Calculated properties

amorphous In-Zn oxide (In:Zn = 5:1), O atom (bonded to 3 In and 1 Zn; 2.85 Å from the defect) at an O vacancy with one H 2.3 Å away (charge -1; as H on metal; the missing O was bonded to 1 In and 2 Zn; the metals nearest to the vacant site are Zn at 1.5 Å, Zn at 1.6 Å, In at 1.8 Å, In at 3.0 Å and In at 3.7 Å) by DFT-r2SCAN (remark: such values missed their lab check; a learned potential made the glass; it may ionize in a larger cell; metals trap two of the electrons, and in HSE06 such forms are almost never as stable as charge +1) → electric quadrupole coupling constant C_Q of the O-17 nucleus 1.66 MHz, EFG tensor asymmetry 0.87
a-In–Ga–Zn–O with cation ratio In:Ga:Zn = 1:2:1, O atom (bonded to 2 Ga and 1 Zn; 3.17 Å from the defect) at an O vacancy with one H 3.5 Å away (charge -1; as H on metal; the missing O was bonded to 1 In and 2 Ga; the metals nearest to the vacant site are In at 1.5 Å, Ga at 1.7 Å, In at 2.6 Å, Ga at 2.9 Å and Ga at 3.2 Å) by HSE06 on r2SCAN geometries (remark: such values missed their lab check; a learned potential made the glass; metals trap two of the electrons, and in HSE06 such forms are almost never as stable as charge +1) → electric quadrupole coupling constant C_Q of the O-17 nucleus 3.95 MHz
amorphous In-Ga oxide (In:Ga = 2:1), O atom (bonded to 2 In and 1 Ga; 2.53 Å from the defect) at interstitial H (charge -1; as a hydroxyl; nearest metals Ga at 2.4 Å, In at 2.7 Å, In at 2.8 Å, Ga at 2.8 Å and In at 3.0 Å) by LAK on r2SCAN geometries (remark: such values missed their lab check; a learned potential made the glass; it may ionize in a larger cell; metals trap two of the electrons, and in HSE06 such forms are almost never as stable as charge +1) → electric quadrupole coupling constant C_Q of the O-17 nucleus 5.43 MHz
a-Ga-Zn-O (cation ratio Ga:Zn = 1:5), O atom (bonded to 1 Ga and 3 Zn; 2.76 Å from the defect) at interstitial H (charge -1; as a hydroxyl; nearest metals Zn at 2.3 Å, Zn at 2.3 Å, Ga at 2.4 Å, Zn at 2.4 Å and Zn at 2.6 Å) by DFT-r2SCAN (remark: such values missed their lab check; a learned potential made the glass; it may ionize in a larger cell; metals trap two of the electrons, and in HSE06 such forms are almost never as stable as charge +1) → electric quadrupole coupling constant C_Q of the O-17 nucleus -2.15 MHz, EFG tensor asymmetry 0.74
amorphous In-Ga-Zn oxide (In:Ga:Zn = 2:3:1), O atom (bonded to 3 Ga; 3.62 Å from the defect) at an O vacancy holding one H (charge +1; as H on metal; the missing O was bonded to 1 In, 1 Ga and 1 Zn; nearest metals In at 1.7 Å, Zn at 2.1 Å, Ga at 2.4 Å, In at 3.2 Å and In at 3.4 Å) by HSE06 on r2SCAN geometries (remark: such values missed their lab check; a learned potential made the glass; includes a lasting rearrangement of the glass) → electric quadrupole coupling constant C_Q of the O-17 nucleus 6.22 MHz
a-Ga-Zn-O (cation ratio Ga:Zn = 5:1), O atom (bonded to 2 Ga and 1 Zn; 3.94 Å from the defect) at an O vacancy holding two H (charge +2; as one H on metal and a hydroxyl; the missing O was bonded to 3 Ga; nearest metals Ga at 1.8 Å, Ga at 2.0 Å, Ga at 2.2 Å, Ga at 3.1 Å and Zn at 3.6 Å) by LAK on r2SCAN geometries (remark: such values missed their lab check; a learned potential made the glass) → electric quadrupole coupling constant C_Q of the O-17 nucleus 4.85 MHz
a-In-Zn-O (cation ratio In:Zn = 2:1), O atom (bonded to 4 In; 3.23 Å from the defect) at interstitial H (charge -1; as a hydroxyl; nearest metals Zn at 2.4 Å, In at 2.6 Å, In at 2.7 Å, Zn at 2.8 Å and In at 2.9 Å) by DFT-r2SCAN (remark: such values missed their lab check; a learned potential made the glass; it may ionize in a larger cell; metals trap two of the electrons, and in HSE06 such forms are almost never as stable as charge +1; includes a lasting rearrangement of the glass) → electric quadrupole coupling constant C_Q of the O-17 nucleus -2.64 MHz, EFG tensor asymmetry 0.87
amorphous In-Ga-Zn oxide (In:Ga:Zn = 1:4:1), O atom (bonded to 1 In and 2 Ga; 3.05 Å from the defect) at an O vacancy (charge +2; the missing O was bonded to 1 In, 1 Ga and 1 Zn; nearest metals Zn at 2.2 Å, In at 2.4 Å, Ga at 2.7 Å, Ga at 3.2 Å and Ga at 3.8 Å) by LAK on r2SCAN geometries (remark: such values missed their lab check; a learned potential made the glass) → electric quadrupole coupling constant C_Q of the O-17 nucleus 4.56 MHz
In₂O₃ with an amorphous structure, O atom (bonded to 5 In; 2.93 Å from the defect) at an O vacancy with one H 2.1 Å away (charge -1; as H on metal; the missing O was bonded to 3 In; the metals nearest to the vacant site are In at 1.6 Å, In at 1.8 Å, In at 2.1 Å, In at 3.6 Å and In at 3.8 Å) by HSE06 on r2SCAN geometries (remark: such values missed their lab check; a learned potential made the glass; it may ionize in a larger cell; metals trap two of the electrons, and in HSE06 such forms are almost never as stable as charge +1) → electric quadrupole coupling constant C_Q of the O-17 nucleus 1.47 MHz
a-In-Ga-O (cation ratio In:Ga = 3:1), O atom (neighbours Ga at 1.91 Å (which has 4 O), Ga at 2.03 Å (5 O), In at 2.31 Å (6 O), In at 2.34 Å (5 O); 2.53 Å from the defect) at an O vacancy holding one H (charge +1; as H on metal; the missing O was bonded to 3 In and 1 Ga; nearest metals In at 2.0 Å, In at 2.1 Å, Ga at 2.1 Å, In at 2.7 Å and Ga at 3.7 Å) by DFT-r2SCAN (remark: such values missed their lab check; a learned potential made the glass) → electric quadrupole coupling constant C_Q of the O-17 nucleus 2.38 MHz, EFG tensor asymmetry 0.60
a-In–Ga–Zn–O with cation ratio In:Ga:Zn = 1:3:6, O atom (bonded to 3 In and 1 Zn; 3.81 Å from the defect) at an O vacancy (charge 0; the missing O was bonded to 1 Ga and 3 Zn; nearest metals Zn at 1.5 Å, Ga at 1.6 Å, Zn at 2.0 Å, Zn at 2.7 Å and Zn at 3.5 Å) by LAK on r2SCAN geometries (remark: such values missed their lab check; a learned potential made the glass) → electric quadrupole coupling constant C_Q of the O-17 nucleus 4.57 MHz
amorphous Ga-Zn oxide (Ga:Zn = 1:1), O atom (bonded to 1 Ga and 2 Zn; 3.05 Å from the defect) at an O vacancy (charge 0; the missing O was bonded to 1 Ga and 3 Zn; nearest metals Zn at 1.6 Å, Ga at 1.6 Å, Zn at 1.8 Å, Ga at 3.0 Å and Zn at 3.0 Å) by LAK on r2SCAN geometries (remark: such values missed their lab check; a learned potential made the glass) → electric quadrupole coupling constant C_Q of the O-17 nucleus 3.21 MHz
a-In–Ga–Zn–O with cation ratio In:Ga:Zn = 5:1:3, O atom (bonded to 3 In and 1 Zn; to 2 In and 2 Zn without the defect; 3.73 Å from the defect) at an O vacancy (charge +2; the missing O was bonded to 1 In, 1 Ga and 1 Zn; nearest metals Ga at 1.8 Å, Zn at 2.1 Å, In at 2.4 Å, Zn at 3.3 Å and In at 3.4 Å) by LAK on r2SCAN geometries (remark: such values missed their lab check; a learned potential made the glass) → electric quadrupole coupling constant C_Q of the O-17 nucleus -1.77 MHz
a-Ga-Zn-O (cation ratio Ga:Zn = 1:2), O atom (bonded to 1 Ga and 3 Zn; 3.66 Å from the defect) at interstitial H (charge +1; as a hydroxyl; nearest metals Zn at 2.2 Å, Ga at 2.5 Å, Zn at 2.5 Å, Zn at 2.9 Å and Ga at 3.0 Å) by HSE06 on r2SCAN geometries (remark: such values missed their lab check; a learned potential made the glass; the sign means little, as η is near 1) → electric quadrupole coupling constant C_Q of the O-17 nucleus -3.75 MHz
a-In-Ga-O (cation ratio In:Ga = 1:5), O atom (bonded to 3 Ga at 1.86 to 1.93 Å), non-defective cell, melt-quench realization 3 by DFT-r2SCAN (remark: such values missed their lab check; a learned potential made the glass) → electric quadrupole coupling constant C_Q of the O-17 nucleus 6.20 MHz, EFG tensor asymmetry 0.12
a-In–Ga–Zn–O with cation ratio In:Ga:Zn = 2:1:3, O atom (bonded to 1 In and 3 Zn; to 4 Zn without the defect; 3.55 Å from the defect) at an O vacancy (charge +2; the missing O was bonded to 1 Ga and 2 Zn; nearest metals Zn at 2.0 Å, Ga at 2.4 Å, Zn at 2.7 Å, Zn at 2.8 Å and Ga at 3.3 Å) by LAK on r2SCAN geometries (remark: such values missed their lab check; a learned potential made the glass; includes a lasting rearrangement of the glass) → electric quadrupole coupling constant C_Q of the O-17 nucleus 2.99 MHz
amorphous In-Ga-Zn oxide (In:Ga:Zn = 5:1:6), O atom (bonded to 1 In, 1 Ga and 1 Zn; to 2 In, 1 Ga and 1 Zn without the defect; 3.84 Å from the defect) at interstitial H (charge +1; as a hydroxyl; nearest metals In at 2.6 Å, Zn at 2.7 Å, In at 2.8 Å, In at 2.8 Å and Ga at 2.9 Å) by HSE06 on r2SCAN geometries (remark: such values missed their lab check; a learned potential made the glass) → electric quadrupole coupling constant C_Q of the O-17 nucleus 4.11 MHz
a-In–Ga–Zn–O with cation ratio In:Ga:Zn = 10:1:1, O atom (bonded to 3 In; to 4 In without the defect; 3.11 Å from the defect) at an O vacancy (charge 0; the missing O was bonded to 3 In and 1 Ga; nearest metals Ga at 1.7 Å, In at 1.9 Å, In at 2.4 Å, In at 2.9 Å and In at 3.5 Å) by HSE06 on r2SCAN geometries (remark: such values missed their lab check; a learned potential made the glass) → electric quadrupole coupling constant C_Q of the O-17 nucleus 3.52 MHz
a-In-Ga-O (cation ratio In:Ga = 1:2), O atom (bonded to 2 In and 1 Ga; 3.42 Å from the defect) at interstitial H (charge +1; as a hydroxyl; nearest metals Ga at 2.3 Å, In at 2.4 Å, In at 2.6 Å, Ga at 2.7 Å and In at 2.9 Å) by LAK on r2SCAN geometries (remark: such values missed their lab check; a learned potential made the glass) → electric quadrupole coupling constant C_Q of the O-17 nucleus 4.40 MHz
amorphous In-Ga-Zn oxide (In:Ga:Zn = 3:1:1), O atom (bonded to 3 In and 1 Zn; 3.51 Å from the defect) at interstitial H (charge -1; as H on metal; nearest metals Ga at 1.8 Å, In at 1.9 Å, Zn at 3.0 Å, In at 3.4 Å and In at 3.4 Å) by LAK on r2SCAN geometries (remark: such values missed their lab check; a learned potential made the glass; usually not the lowest form at this charge) → electric quadrupole coupling constant C_Q of the O-17 nucleus 1.98 MHz
amorphous In-Zn oxide (In:Zn = 1:2), O atom (bonded to 1 In and 3 Zn; 3.23 Å from the defect) at an O vacancy with one H 2.6 Å away (charge -1; as H on metal; the missing O was bonded to 2 In and 1 Zn; the metals nearest to the vacant site are Zn at 1.7 Å, In at 1.7 Å, In at 1.9 Å, In at 3.2 Å and Zn at 3.7 Å) by DFT-r2SCAN (remark: such values missed their lab check; a learned potential made the glass; metals trap two of the electrons, and in HSE06 such forms are almost never as stable as charge +1) → electric quadrupole coupling constant C_Q of the O-17 nucleus 2.38 MHz, EFG tensor asymmetry 0.42
a-In-Zn-O (cation ratio In:Zn = 1:3), O atom (bonded to 1 In and 3 Zn; 3.83 Å from the defect) at interstitial H (charge -1; as H on metal; nearest metals Zn at 1.6 Å, Zn at 1.7 Å, Zn at 2.8 Å, Zn at 3.1 Å and Zn at 3.2 Å) by DFT-r2SCAN (remark: such values missed their lab check; a learned potential made the glass; usually not the lowest form at this charge; includes a lasting rearrangement of the glass) → electric quadrupole coupling constant C_Q of the O-17 nucleus -1.79 MHz, EFG tensor asymmetry 0.72
amorphous In-Ga-Zn oxide (In:Ga:Zn = 1:3:2), O atom (bonded to 1 In, 1 Ga and 2 Zn; 2.36 Å from the defect) at an O vacancy holding one H (charge -1; as H on metal; the missing O was bonded to 2 Ga and 1 Zn; nearest metals Ga at 1.6 Å, Zn at 1.7 Å, Ga at 1.9 Å, Ga at 2.9 Å and Zn at 3.4 Å) by DFT-r2SCAN (remark: such values missed their lab check; a learned potential made the glass; it may ionize in a larger cell; metals trap two of the electrons, and in HSE06 such forms are almost never as stable as charge +1) → electric quadrupole coupling constant C_Q of the O-17 nucleus -2.82 MHz, EFG tensor asymmetry 0.17
InGaZnO₄ with an amorphous structure, O atom (bonded to 3 In; 3.53 Å from the defect) at interstitial H (charge +1; as a hydroxyl; nearest metals Zn at 2.6 Å, In at 2.6 Å, Ga at 2.6 Å, In at 2.7 Å and Zn at 2.8 Å) by LAK on r2SCAN geometries (remark: such values missed their lab check; a learned potential made the glass; includes a lasting rearrangement of the glass) → electric quadrupole coupling constant C_Q of the O-17 nucleus 2.54 MHz